Calculations on monoclinic Na2Ga2TeSe3 (C2) with r2SCAN + spin-orbit coupling yield a spin-orbit-induced spin splitting in the valence band of 14 meV, a valence-band spin-splitting constant of 0.27 eV Å, a conduction-band spin splitting of 0.00 meV and a conduction band spin splitting parameter α_c of 0.16 eV Å.
Calculations on triclinic C12H12CuN2O8 (P-1) with r2SCAN+rVV10 yield a mean Bader effective charge Q_B of N of -1.33 e, a mean Bader effective charge Q_B of H of 0.37 e, a mean Bader effective charge Q_B of Cu of 1.22 e, a mean Bader effective charge Q_B of C of 0.58 e and a mean Bader effective charge Q_B of O of -1.24 e.